Calculated properties

formula	case	functional	remark	result
gaseous ZrI3⁺	cation of: zirconium triiodide	ωB97M-V//ωB97X-D3(BJ)	-	ground state multiplicity M 1
methylated amorphous SiO2 (a model of SiOCH), with 2.8 Si-CH3 and 1.4 OH per nm²	reaction Ru(tmm)(CO)3 → Ru(tmm)(CO)2* + CO (Ru(tmm)(CO)3 = tricarbonyl(trimethylenemethane)ruthenium) at a full inhibitor layer of HCOOH (bound by HCOOH + OH* → CHO2* + H2O; 1.4 per nm²), less one molecule per cell,, 1.45 nm² cell, gas at 10 Pa	transition-state theory on rev-vdW-DF2//r²SCAN+rVV10	not checked against measurements; an unconfirmed saddle; one patch of a glass that a learned potential made; the slab may have a lower form; with estimated vibrations	k_B T² d ln k/dT for the reaction from the adsorbed state at 250 °C 1.76 eV; log10[k(250 °C)/s⁻¹] for the adsorbed precursor state reacting -3.8; log10 of the backward rate constant (s⁻¹) at 250 °C 9.9; log10 of the fraction of impinging molecules that react at 250 °C -18.2
uncovered (110) face of tungsten	surface W atom (bonded to H and 10 W, and to C of the adsorbate; level with the adsorbate-free surface's top heavy atom; one of 3 alike) beside reacted AlMe3 (split into CH3Al (on W) and 2 × CH3 (on W)), adsorbed at an areal density of 0.88/nm²	RPBE ΔSCF on r²SCAN+rVV10 geometries	its lab check passed, but had no case like this; other products may be lower	BE(W 4f7/2) relative to the Fermi edge with single-line experimental calibration 31.23 eV; W 4f7/2 relative binding energy (substrate line set to zero) -0.16 eV
a free-standing (110) film of 8 cation layers cut from cubic (Fm-3m) ZrO2	with 3 H2O taken up on each face per 36 Å² cell	PBEsol on r²SCAN+rVV10 geometries	not checked against measurements; the film left that phase as it relaxed, and what it became depends on the search	surface excess energy per unit area relative to the parent crystal and gaseous H2O at 0 K, averaged over both sides -0.510 J/m²; E_rel w.r.t. monoclinic P21/c bulk and H2O(g) at 0 K -1.8 meV per cation